Simulation summary

Within ωB97M-V/SMD//B3LYP-D4, the wet-etch reaction in which HF2⁻(aq) splits the Si-Cl bond at a residual Cl site of SiO2 represented by the cluster Si(OSiH3)2(OH)-Cl (with 3 extra water molecules treated explicitly, 1 mol L⁻¹ etchant, direct pathway involving no adduct) (remark: this method missed its lab check; the change with temperature is unreliable) is found to have an effective activation Gibbs energy at 80 °C (maximum rise above the lowest preceding minimum, reactants included) of 46.4 kJ mol⁻¹ and a log10 k (Eyring, per bond, k in s⁻¹, 80 °C, 1 M etchant) of 6.0.

Within ωB97M-V/SMD//B3LYP-D4, the reaction of HF with Ga(OH)2(H2O)–AsH2 (model compound for GaAs) that cleaves the Ga–As linkage in aqueous solution (1 M etchant, 3 more waters treated explicitly, bond from the metal to the incoming group forms first) (remark: this method missed its lab check; the change with temperature is unreliable; the metal has fewer neighbors than in many solids, so may react far more easily than its film; the metal may hold too few waters; ωB97M-V's barriers on metals are below measured ones) is found to have an effective activation Gibbs energy at 80 °C (maximum rise above the lowest preceding minimum, reactants included) of 81.8 kJ mol⁻¹ and a log10 k (Eyring, per bond, k in s⁻¹, 80 °C, 1 M etchant) of 0.8.

the aqueous cleavage of the Si-N bond of SiCl(OH)2-NHSiH3 (a cluster model of nitride with leftover Cl) by OH⁻ (1 M etchant, 3 more waters treated explicitly, associative channel) was studied in ωB97M-V/SMD//B3LYP-D4 (remark: this method missed its lab check; the change with temperature is unreliable; a lower path may exist; ωB97M-V's Si-N barriers are far below those from measured etch rates), where its effective activation Gibbs energy at 80 °C (maximum rise above the lowest preceding minimum, reactants included) equals 77.9 kJ mol⁻¹ and its log10 k (Eyring, per bond, k in s⁻¹, 80 °C, 1 M etchant) equals 1.4.

the oxidation of the In–As bond in InAs (modeled as the cluster In(OH)2(H2O)-AsH2) by H2O2 together with H3O⁺ in water (1 mol dm⁻³ preassociated etchant, 3 further water molecules treated explicitly, oxidation in more than one elementary step) was studied in ωB97M-V/SMD//B3LYP-D4 (remark: this method missed its lab check; the change with temperature is unreliable; B3LYP-D4 and ωB97M-V disagree, so the saddle may be misplaced; probably too high, as this functional overestimates saddles with a long O-O bond; the metal has fewer neighbors than in many solids, so may react far more easily than its film; the metal may hold too few waters; ωB97M-V's barriers on metals are below measured ones), where its Gibbs free energy of activation ΔG‡ at 80 °C for the greatest climb from the reactants or any previously reached minimum (whether or not on the path) equals 126.2 kJ mol⁻¹ and its log10 of the per-bond transition state theory rate in s⁻¹ at 80 °C with 1 M preformed etchant complex equals -5.8.

the aqueous reaction in which a water molecule, assisted by HF, cleaves the Si-F bond of Si(OH)2F-F (1 M etchant, 3 more waters treated explicitly, associative channel) was studied in ωB97M-V/SMD//B3LYP-D4 (remark: this method missed its lab check; the change with temperature is unreliable), where its effective activation Gibbs energy at 80 °C (maximum rise above the lowest preceding minimum, reactants included) equals 67.9 kJ mol⁻¹ and its log10 k (Eyring, per bond, k in s⁻¹, 80 °C, 1 M etchant) equals 2.8.

the aqueous cleavage of the Hf-O bond of Hf(OH)3-OHf(OH)3 (a cluster model of HfO2) by water (helped by NH3) (3 further explicit waters, etchant at 1 mol/L, hydrolysis) was studied in ωB97M-V/SMD//B3LYP-D4 (remark: this method missed its lab check; the change with temperature is unreliable; the metal has fewer neighbors than in many solids, so may react far more easily than its film; the metal may hold too few waters; ωB97M-V's barriers on metals are below measured ones; forms with a further bridge, which can be much lower, were left out), where its effective activation Gibbs energy at 80 °C (maximum rise above the lowest preceding minimum, reactants included) equals 59.3 kJ mol⁻¹ and its log10 k (Eyring, per bond, k in s⁻¹, 80 °C, 1 M etchant) equals 4.1.

Within ωB97M-V/SMD//B3LYP-D4, H2SO4-mediated Si–O bond hydrolysis in Si(OH)3–OSi(OH)3 (SiO2 cluster model) in water (microsolvated by 3 additional H2O, c(preassociated etchant) = 1 mol/L, associative path) (remark: this method missed its lab check; the change with temperature is unreliable) is found to have an effective activation Gibbs energy at 80 °C (maximum rise above the lowest preceding minimum, reactants included) of 82.3 kJ mol⁻¹, a log10 of the per-bond transition state theory rate in s⁻¹ at 80 °C with 1 M preformed etchant complex of 0.7, an effective activation Gibbs energy at 160 °C (maximum rise above the lowest preceding minimum, reactants included) of 99.0 kJ mol⁻¹ and a log10 of the per-bond transition state theory rate in s⁻¹ at 160 °C with 1 M preformed etchant complex of 1.0.

Within ωB97M-V/SMD//B3LYP-D4, breaking of the Si–O bond in the SiO2 model compound Si(OH)3-OSi(OH)3 by the HO2⁻ ion (its O–O bond remaining unbroken) under aqueous conditions (1 M etchant, 3 more waters treated explicitly, associative channel) (remark: this method missed its lab check; the change with temperature is unreliable) is found to have an effective activation Gibbs energy at 80 °C (maximum rise above the lowest preceding minimum, reactants included) of 59.5 kJ mol⁻¹ and a log10 k (Eyring, per bond, k in s⁻¹, 80 °C, 1 M etchant) of 4.1.

the aqueous cleavage of the Si-C bond of Si(OH)3-CH3 (a cluster model of a low-k organosilicate) by NH2O⁻ (3 further explicit waters, etchant at 1 mol/L, associative path) was studied in ωB97M-V/SMD//B3LYP-D4 (remark: this method missed its lab check; the change with temperature is unreliable; B3LYP-D4 and ωB97M-V disagree, so the saddle may be misplaced), where its effective activation Gibbs energy at 80 °C (maximum rise above the lowest preceding minimum, reactants included) equals 135.4 kJ mol⁻¹ and its log10 k (Eyring, per bond, k in s⁻¹, 80 °C, 1 M etchant) equals -7.2.

the aqueous cleavage of the Si-Si bond of SiH(OH)-SiH2 in the ring SiH(OH)(SiH2)4 (a cluster model of amorphous silicon) by HF (1 M etchant, 3 more waters treated explicitly, associative channel) was studied in ωB97M-V/SMD//B3LYP-D4 (remark: this method missed its lab check; the change with temperature is unreliable), where its effective activation Gibbs energy at 80 °C (maximum rise above the lowest preceding minimum, reactants included) equals 75.9 kJ mol⁻¹ and its log10 k (Eyring, per bond, k in s⁻¹, 80 °C, 1 M etchant) equals 1.6.

H3PO4-assisted hydrolysis of the Si–O bond in Si(CH3)2(OH)-OSi(OH)3 (a low-k organosilicate cluster model) in aqueous solution (1 M etchant, 3 more waters treated explicitly, associative channel) was studied in ωB97M-V/SMD//B3LYP-D4 (remark: this method missed its lab check; the change with temperature is unreliable), where its effective activation Gibbs energy at 80 °C (maximum rise above the lowest preceding minimum, reactants included) equals 112.7 kJ mol⁻¹, its log10 k (Eyring, per bond, k in s⁻¹, 80 °C, 1 M etchant) equals -3.8, its effective activation Gibbs energy at 160 °C (maximum rise above the lowest preceding minimum, reactants included) equals 130.8 kJ mol⁻¹ and its log10 k (Eyring, per bond, k in s⁻¹, 160 °C, 1 M etchant) equals -2.8.

the aqueous etch step in which H2O, aided by the F⁻ ion, breaks the Si-O bond of the SiO2 model cluster SiF3-OSi(OH)3 (1 M etchant, 3 more waters treated explicitly, associative channel) was studied in ωB97M-V/SMD//B3LYP-D4 (remark: this method missed its lab check; the change with temperature is unreliable), where its Gibbs free energy of activation ΔG‡ at 80 °C for the greatest climb from the reactants or any previously reached minimum (whether or not on the path) equals 76.0 kJ mol⁻¹.

hydrolytic cleavage of the germanium–silicon bond of the SiGe model compound Ge(GeH3)(SiH3)(OH)-SiH3 by H2O in an aqueous medium (+3 explicit H2O, pure H2O, direct, no adduct) was studied in ωB97M-V/SMD//B3LYP-D4 (remark: this method missed its lab check; the change with temperature is unreliable; ωB97M-V's barriers for Ge and SiGe are far above those from measured etch rates), where its effective activation Gibbs energy at 80 °C (maximum rise above the lowest preceding minimum, reactants included) equals 174.7 kJ mol⁻¹, its log₁₀(k_TST/s⁻¹) per bond (pure H₂O, 80 °C) equals -13.0, its effective activation Gibbs energy at 160 °C (maximum rise above the lowest preceding minimum, reactants included) equals 187.8 kJ mol⁻¹ and its log₁₀(k_TST/s⁻¹) per bond (pure H₂O, 160 °C) equals -9.7.

Ge-O bond breaking by HF(aq) plus H3O⁺(aq) in GeO2 modeled as a Ge(OH)3-OGe(OH)3 cluster (microsolvated by 3 additional H2O, c(preassociated etchant) = 1 mol/L, associative path) was studied in ωB97M-V/SMD//B3LYP-D4 (remark: this method missed its lab check; the change with temperature is unreliable), where its effective activation Gibbs energy at 80 °C (maximum rise above the lowest preceding minimum, reactants included) equals 46.2 kJ mol⁻¹ and its log10 of the per-bond transition state theory rate in s⁻¹ at 80 °C with 1 M preformed etchant complex equals 6.0.

the aqueous cleavage of the Ge-N bond of Ge(OH)3-NHGeH3 (a cluster model of germanium oxynitride) by OH⁻ (1 M etchant, 3 more waters treated explicitly, associative channel) was studied in ωB97M-V/SMD//B3LYP-D4 (remark: this method missed its lab check; the change with temperature is unreliable), where its effective activation Gibbs energy at 80 °C (maximum rise above the lowest preceding minimum, reactants included) equals 44.1 kJ mol⁻¹ and its log10 k (Eyring, per bond, k in s⁻¹, 80 °C, 1 M etchant) equals 6.4.

the aqueous cleavage of the Si-C bond of Si(CH2SiH3)2(OH)-CH2SiH3 (a cluster model of SiC or SiCO) by water (3 further explicit waters, in pure water, direct path with no adduct) was studied in ωB97M-V/SMD//B3LYP-D4 (remark: this method missed its lab check; the change with temperature is unreliable), where its effective activation Gibbs energy at 80 °C (maximum rise above the lowest preceding minimum, reactants included) equals 192.1 kJ mol⁻¹, its log₁₀(k_TST/s⁻¹) per bond (pure H₂O, 80 °C) equals -15.5, its effective activation Gibbs energy at 160 °C (maximum rise above the lowest preceding minimum, reactants included) equals 205.1 kJ mol⁻¹ and its log₁₀(k_TST/s⁻¹) per bond (pure H₂O, 160 °C) equals -11.8.